{"formula": "(100) tetragonal RbK2PtO4 surface", "sg": "I-4m2, No. 119", "case": "6.3 Å thick", "xc": "r2SCAN+D3(BJ)-ATM", "WF [eV]": 4.02}
{"formula": "(010) orthorhombic Ru3GaAl2 surface", "sg": "Cmmm, No. 65", "case": "19.0 Å thick", "xc": "SevenNet-0 (machine-learned potential)", "E_surf [J/m2]": 2.41}
{"formula": "PdAuIn4", "sg": "P4/mmm", "case": "(101) surface, 3.7 Å film", "xc": "PBEsol", "theoretical energy gap [eV]": 0.00}
{"formula": "MgTe", "sg": "R-3m", "case": "sheet, 3 layers", "xc": "HSEsol", "theoretical energy gap [eV]": 3.06, "measured": "bulk MgTe (phase not stated): band gap 3.6 eV"}
{"formula": "(010) monoclinic Zn3SeTe2 surface", "sg": "Cc, No. 9", "case": "18.8 Å thick", "xc": "r2SCAN+D4", "E_surf [J/m2]": 0.46}
{"formula": "monoclinic Nb3CrFe8", "sg": "Cm, No. 8", "case": "Ru on the Fe site (Ru_Fe) (site 1 of 4), site fraction 1/24", "xc": "PBEsol", "remark": "doubtful", "mean density of states in a window of roughly ±0.4 eV centred on E_F [states/eV per atom]": 1.282, "electron spin polarization in an energy window around E_F [%]": -4.35, "cell spin magnetic moment [Bohr magnetons]": 14.15, "max. atomic spin moment m_s [Bohr magnetons]": 2.424}
{"formula": "Ca5Ge3", "sg": "I4/mcm", "case": "Al substituting for Ge (9-fold site), 1 in 12", "xc": "MACE-MPA-0 (machine-learned potential)", "substitution energy [eV]": 1.16}
{"formula": "MgSn2Pb2Se5", "sg": "Cm", "xc": "SevenNet-l3i5 (machine-learned potential)", "modulus of rigidity (Hill average) [GPa]": 20.44, "VRH Young's modulus [GPa]": 52.88, "Γ-point frequency of the computational cell's topmost phonon branch [cm⁻¹]": 186.2, "energy relative to the composition-weighted average of MgPb4Se5 and MgSn4Se5 in their C2/m forms [meV atom⁻¹]": 1.166, "ν_H": 0.294, "polycrystalline P-wave velocity [km s⁻¹]": 3.292}
{"formula": "trigonal Sc3ZnAl3Ge2", "sg": "P31m, No. 157", "case": "neutral interstitial Sc (Sc_i), 27-atom supercell, elemental reference states", "xc": "HSE06", "remark": "doubtful: it includes the strain energy of another functional's geometry", "E_form [eV]": 3.75}
{"formula": "MgRuGa", "sg": "I4mm", "xc": "PBEsol+DMFT", "maximum long-time d-shell magnetic moment in the paramagnetic phase [Bohr magnetons]": 0.059, "instantaneous d-shell moment (maximum over sites) [Bohr magnetons]": 1.375, "mass enhancement m*/m": 1.111}
{"formula": "(11-20) rhombohedral Sc2Te3 surface", "sg": "R-3, No. 148", "case": "14.1 Å thick", "xc": "HSE06", "theoretical E_g^dir [eV]": 1.231}
{"formula": "monoclinic In3Al4P2As5", "sg": "Cm, No. 8", "case": "neutral Al vacancy defect (Vac_Al) (site 1 of 4), simulation box of 42 atoms", "xc": "r2SCAN", "remark": "doubtful: the moment doesn't fit the electron count, so bands are partly filled on this k-mesh", "cell spin magnetic moment [Bohr magnetons]": 0.730, "max. atomic spin moment m_s [Bohr magnetons]": 0.171}
{"formula": "rhombohedral Sc4Ru2NiGa", "sg": "R-3m, No. 166", "case": "neutral Ga vacancy defect (Vac_Ga), 32-atom supercell, elemental reference states", "xc": "LDA", "remark": "doubtful: it includes the strain energy of another functional's geometry", "E_form [eV]": 1.93}
{"formula": "(10-10) trigonal InGeO3 surface", "sg": "P-31m, No. 162", "case": "18.5 Å thick", "xc": "LDA", "conduction band minimum below the vacuum level [eV]": 4.71}
{"formula": "triclinic ordered Al0.25Ga0.75Te0.5Se0.5", "sg": "P1, No. 1", "xc": "HSE06+D3", "lattice parameter along the a axis [angstrom]": 3.924, "cell length b [angstrom]": 6.795, "length of lattice vector c [angstrom]": 8.733, "ρ_calc [g cm⁻³]": 4.795, "nearest-neighbor distance averaged over all atoms [angstrom]": 2.514, "mean separation ⟨d⟩ between aluminum and its 4 closest neighbors [angstrom]": 2.579}
{"formula": "orthorhombic BeZn3O4", "sg": "Pmn2_1, No. 31", "case": "Cd on the Zn site (Cd_Zn) (site 2 of 2), site fraction 1/12", "xc": "r2SCAN", "substitution energy [eV]": 1.26}